DFT results

Q: What does PBEsol give for SrRhGeSi2 (No. 107)?
A: The energy of formation is -0.67 eV/atom.

Q: What does vdW-DF2 give for CuZr2N (copper zirconium nitride) (No. 160)?
A: The energy of formation is -0.84 eV/atom.

Task: estimate the PBEsol result for HfTa2VC2 (hafnium tantalum vanadium carbide) (No. 6).
Answer: energy of formation -0.56 eV/atom

Q: What does optPBE-vdW give for Cu2ZnGa2Se5 (Cm)?
A: The energy of formation is -0.51 eV/atom.

Task: estimate the PBEsol result for CsNdO2 (cesium neodymium oxide) (No. 166).
Answer: energy of formation -2.61 eV/atom

Task: estimate the r2SCAN+rVV10 result for Tl4H4TeSe3 (No. 1) (remark: doubtful: it includes the strain energy of another functional's geometry).
Answer: energy of formation -0.11 eV/atom

Task: estimate the r2SCAN result for intermetallic Fe3Ir4Ga (No. 123).
Answer: energy of formation -0.24 eV/atom

Q: What does r2SCAN give for SrCO3 (Imm2)?
A: The energy of formation is -2.43 eV/atom.
In experiments on SrCO3 (Pnma), the formation enthalpy is -1220.1 kJ/mol (298 K).

Task: estimate the WC result for Sr2RuCuSi2 (strontium ruthenium copper silicide) (No. 115) (remark: doubtful: it includes the strain energy of another functional's geometry).
Answer: energy of formation -0.40 eV/atom

Task: estimate the PBEsol result for 2H-CuGaO2 (P63/mmc).
Answer: energy of formation -1.41 eV/atom

Q: What does r2SCAN give for RbKS (F-43m)?
A: The energy of formation is -1.23 eV/atom.

Q: What does rSCAN give for SrAg2Se2 (strontium silver selenide) (No. 164) (remark: doubtful: it includes the strain energy of another functional's geometry)?
A: The energy of formation is -1.01 eV/atom.

Q: What does MS-PBEl give for Sr6SnGeO2 (No. 225)?
A: The energy of formation is -1.42 eV/atom.

Task: estimate the optB86b-vdW result for Sc2Al2AsS3 (No. 44) (remark: doubtful: it includes the strain energy of another functional's geometry).
Answer: energy of formation -1.20 eV/atom

Q: What does PBEsol give for CuCd2As2O8 (No. 2)?
A: The energy of formation is -1.18 eV/atom.

Task: estimate the PBEsol result for intermetallic NbRhAl2 (No. 123).
Answer: energy of formation -0.69 eV/atom

Q: What does AM05 give for CuSbTe (No. 31)?
A: The energy of formation is 0.00 eV/atom.

Q: What does LDA give for ScHfP2 (scandium hafnium phosphide) (No. 166)?
A: The energy of formation is -1.51 eV/atom.

Task: estimate the r2SCAN result for SrZnO2 (strontium zinc oxide) (No. 62).
Answer: energy of formation -2.32 eV/atom

Q: What does SevenNet-l3i5 (machine-learned potential) give for intermetallic Hf2RuZn (No. 225)?
A: The energy of formation is -0.41 eV/atom.

Task: estimate the HSE06 result for TiV2S4Se2 (P-3m1) (remark: doubtful: it includes the strain energy of another functional's geometry).
Answer: energy of formation -1.11 eV/atom

Task: estimate the r2SCAN+rVV10 result for MoSTe (No. 187).
Answer: energy of formation -0.60 eV/atom

Task: estimate the HSE06+D3(BJ) result for Hf2SnS6 (hafnium tin sulfide) (No. 12).
Answer: energy of formation -1.43 eV/atom

Task: estimate the LDA result for ordered In0.75Ga0.25N (No. 115).
Answer: energy of formation -0.31 eV/atom